DFT results

Si₂Sn (space group I4/mmm) by r²SCAN → density of states within about 0.2 eV of the Fermi level 0.453 states/eV per atom, mean Fermi velocity 12.44 10⁵ m/s, energy relative to the P3m1 structure 401.1 meV/atom
CdZnPb (space group P-6m2), at 8 GPa by GGA-PBEsol → density of states within about 0.2 eV of the Fermi level 0.389 states/eV per atom
CoGa₅Y (space group P4/mmm), at a pressure of 1.5 GPa by r²SCAN → density of states within about 0.2 eV of the Fermi level 0.246 states/eV per atom
AgNi2Al (space group F-43m), at 3 GPa by optB88-vdW → density of states within about 0.2 eV of the Fermi level 0.560 states/eV per atom, mean Fermi velocity 5.811 10⁵ m/s
Al₃Ni₄Sn (space group Im3̄m) by GGA-PBEsol → density of states within about 0.2 eV of the Fermi level 0.343 states/eV per atom, shear modulus (Hill average) 67.45 GPa, Young's modulus (Hill average) 178.3 GPa, elastic constant C11 212.3 GPa, elastic constant C12 143.9 GPa, elastic constant C44 106.0 GPa
MgPt (space group P2₁3) by WC → density of states within about 0.2 eV of the Fermi level 0.405 states/eV per atom
As₂BaHg₂ (space group I4/mmm) by GGA-PBEsol → density of states within about 0.2 eV of the Fermi level 0.379 states/eV per atom
FeMnNiPd (space group P4mm) by GGA-PBEsol → density of states within about 0.2 eV of the Fermi level 0.729 states/eV per atom, mean Fermi velocity 3.463 10⁵ m/s, spin polarisation near the Fermi level -49.95 %, largest spin moment on one atom 3.452 μB
O₂RbV (space group P4/mmm) by GGA-PBE → density of states within about 0.2 eV of the Fermi level 0.896 states/eV per atom, mean Fermi velocity 1.547 10⁵ m/s, spin polarisation near the Fermi level 100 %, largest spin moment on one atom 2.587 μB
ReSSe, two-dimensional crystal, in the unit cell of WSSe by r2SCAN+rVV10 → density of states within about 0.2 eV of the Fermi level 1.284 states/eV per atom
InSn (space group Cmme) by rev-vdW-DF2 → density of states within about 0.2 eV of the Fermi level 0.490 states/eV per atom, mean Fermi velocity 10.12 10⁵ m/s
AlMoRu₂ (space group Fm3̄m) by optB88-vdW → density of states within about 0.2 eV of the Fermi level 0.973 states/eV per atom, mean Fermi velocity 2.383 10⁵ m/s
Ac₄Ge₂HgLi (space group R3̄m) by r²SCAN → density of states within about 0.2 eV of the Fermi level 0.859 states/eV per atom
ordered NiSe₀.₅S₀.₅ (space group P6̄m2) by GGA-PBEsol → density of states within about 0.2 eV of the Fermi level 0.653 states/eV per atom, mean Fermi velocity 3.499 10⁵ m/s
MnRbTe₂ (space group I4̄m2), (100) plane strained biaxially by +1% by GGA-PBE → density of states within about 0.2 eV of the Fermi level 0.427 states/eV per atom, mean Fermi velocity 3.671 10⁵ m/s, spin polarisation near the Fermi level 100 %, largest spin moment on one atom 3.774 μB, energy relative to the unstrained cell 0.516 meV/atom, mean in-plane stress, positive in tension 0.363 GPa
RuSi₂ (space group Fm3̄m) by DFT-LDA → density of states within about 0.2 eV of the Fermi level 0.751 states/eV per atom, mean Fermi velocity 5.523 10⁵ m/s
Co₂IP (space group R3̄m), in the unit cell of Fe₂PI by r²SCAN → density of states within about 0.2 eV of the Fermi level 0.616 states/eV per atom, mean Fermi velocity 2.556 10⁵ m/s
Au (gold) by SCAN → density of states within about 0.2 eV of the Fermi level 0.274 states/eV per atom, mean Fermi velocity 13.90 10⁵ m/s
PdPtSi₂ (space group P2₁) by SCAN → density of states within about 0.2 eV of the Fermi level 0.241 states/eV per atom
CN₄Ti₃V₂ (space group R3m), +5.4% shear deformation between [0001] and [11̄00] by GGA-PBE → density of states within about 0.2 eV of the Fermi level 0.482 states/eV per atom
GeBiSbTe4 (space group R3m), +1% biaxial strain in the (0001) plane by DFT-LDA (remark: doubtful) → density of states within about 0.2 eV of the Fermi level 0.215 states/eV per atom
CGe₂Si (space group Cm), uniaxial [001] strain of +4.5%, laterally clamped by GGA-PBEsol → density of states within about 0.2 eV of the Fermi level 0.117 states/eV per atom, energy relative to the unstrained cell 19.57 meV/atom, uniaxial stress, positive in tension 8.530 GPa
LuGa3 (space group Pm-3m) by r²SCAN → density of states within about 0.2 eV of the Fermi level 0.363 states/eV per atom, mean Fermi velocity 8.324 10⁵ m/s, shear modulus (Hill average) 47.24 GPa, Young's modulus (Hill average) 119.0 GPa, elastic constant C11 144.4 GPa, elastic constant C12 51.42 GPa
Cd6Sb3As (space group R-3m) by r2SCAN+rVV10 → density of states within about 0.2 eV of the Fermi level 0.281 states/eV per atom